am-InGaZnO4, O atom (neighbours Ga at 1.87 Å (which has 4 O), Zn at 2.07 Å (2 O), In at 2.16 Å (5 O), Zn at 2.17 Å (4 O); 3.56 Å from the defect) at an O vacancy holding one H (charge -1; as H on metal; the missing O was bonded to 1 Ga and 2 Zn; nearest metals Zn at 1.9 Å, Ga at 2.0 Å, Zn at 2.1 Å, Ga at 2.6 Å and Zn at 2.9 Å) by HSE06 ΔSCF on r2SCAN geometries (remark: not checked against measurements; a learned potential made the glass; metals trap two of the electrons, and in HSE06 such forms are almost never as stable as charge +1; includes a lasting rearrangement of the glass; without the cell's charged background, about 0.2 eV higher per unit of positive charge) => O 1s chemical shift in binding energy, referenced to the average of all O sites in the defect-free film 0.44 eV
cyclo[CCCH(O)CHCHCH] adsorbed on Mo(110) by rev-vdW-DF2 => shortest adsorbate-to-substrate O–Mo bond distance 2.10 Å, shortest adsorbate-to-substrate C–Mo bond distance 2.12 Å, d(O–C) in the adsorbate 1.45 Å, r_max(C–C), adsorbate-internal bonds 1.54 Å
alpha-quartz silica in #154, defect pair of a substitutional tin impurity at the silicon site and a substitutional fluorine impurity at the oxygen site, charge 0, spin 1/2, about C1 symmetry, nucleus: Sn with 3 O at 1.93 to 1.97 Å, part of the defect and with the most spin by HSE06 (remark: the isotropic part lacks core polarization) => smallest-magnitude ¹¹⁹Sn A-tensor principal component -15189 MHz, principal ¹¹⁹Sn hyperfine coupling constant of intermediate magnitude -15197 MHz, A(¹¹⁹Sn) principal value (largest in magnitude) -16092 MHz
β-silicon nitride, defect pair of an oxygen interstitial defect and a substitutional oxygen impurity at the nitrogen site, -3 charge state, on the nitrogen site with 3 silicon neighbors between 1.73 and 1.74 Å by r2SCAN => Bader charge of one Si atom 1.3 Å from the defect center 2.96 e, Bader charge of one Si atom 1.4 Å from the defect center 3.12 e, Bader charge of one Si atom 2.2 Å from the defect center 1.79 e, Bader charge of one N atom 2.6 Å from the defect center -2.26 e, N Bader charge averaged over 2 atoms located 2.7 Å from the center of the defect -2.30 e, Bader charge of one N atom 2.8 Å from the defect center -2.26 e
otherwise clean silicon (001)-(2×1) surface, reaction BH* → B* + H* (decomposition of an adsorbed fragment; the group's H moves to a surface Si atom that is bonded to its site) bridging neighbouring atoms of two dimers in one row (Si and Si), 2.36 nm² supercell by r2SCAN+rVV10 (remark: its electronic state is in doubt; the surface rearranged as it relaxed) => transition-state interatomic distance of the H–Si bond made in the reaction 1.62 Å, R(B-H) in the transition-state geometry, bond broken 1.64 Å, lower bound on the TS imaginary frequency 846 cm⁻¹
pristine Ru(0001), C atom (in C4CrO4; bonded to O and Cr; one of 2 alike) of reacted Cr(CO)6 (split into C4CrO4 (on Ru) and 2 × CO (on Ru)), adsorbate coverage of 0.99 per nm² by r2SCAN on r2SCAN+rVV10 geometries (remark: other products may be lower) => ground-state partial charge on C from Bader analysis 0.93 e, Bader charge of C with the core hole (hole charge included) 0.32 e, gain in QTAIM electron population of the adsorbate due to the core hole (exaggerates the charge transfer) 0.93
monoclinic hafnium oxide in #14, defect pair of a missing oxygen atom and a substitutional tin impurity at the hafnium site, 3-coordinate O site, mean O–Hf bond length 2.08 Å, spin-only moments 0 μB (charge 0) and 1 μB (charge -1) by HSE06 + one-dimensional multiphonon theory (remark: near or past the s-wave limit, so it only shows fast capture; such values missed their lab check badly, and real capture can be far faster) => electron capture cross-section σn at 300 K via direct multiphonon emission, defect charge q = 0 before capture 4.4e-14 cm², electron capture cross-section σn at 150 K via direct multiphonon emission, defect charge q = 0 before capture 7e-14 cm², electron capture cross-section σn at 450 K via direct multiphonon emission, defect charge q = 0 before capture 3.1e-14 cm², Cn (300 K, direct multiphonon capture, defect charge q = 0 before capture) 4.1e-07 cm³/s, apparent activation energy for thermally activated electron capture, from σn(T) near 300 K, capture at charge 0 -0.02 eV
β-RhBi2, r2SCAN-optimized geometry with lattice parameters a < b < c by r2SCAN with spin–orbit coupling + Boltzmann transport with a constant mean free path (remark: not checked against measurements; without dispersion, so weakly bound layers or chains may lie too far apart) => orbital contribution to the transverse MR ratio (3-axis avg., B·λ = 100 T·nm) 2.9 %, orbital contribution to the transverse MR ratio (3-axis avg., B·λ = 1000 T·nm) 96 %, longitudinal orbital MR ratio [ρ(B) − ρ(0)]/ρ(0) at Bℓ = 100 T nm, three-axis mean 1.3 %, longitudinal orbital MR ratio [ρ(B) − ρ(0)]/ρ(0) at Bℓ = 1000 T nm, three-axis mean 23 %
AlCl3/H:4H-SiC(0001), with each top-layer Si bonded to a single H, undissociated, 1.02 molecules/nm² by r2SCAN+rVV10 (remark: not checked against measurements; counts from the monomer, though the vapour can be largely dimers) => E_slab+ads − E_slab − E_ads,free -0.45 eV
cubic Li2AuIn in #216, r2SCAN-relaxed structure by r2SCAN with spin–orbit coupling + Boltzmann transport with a constant mean free path (remark: the same calculation in r2SCAN missed its lab check) => ordinary Hall coefficient R0 in the weak-field limit at 295 K (negative for electron-like carriers) 0.652 ×10⁻¹⁰ m³/C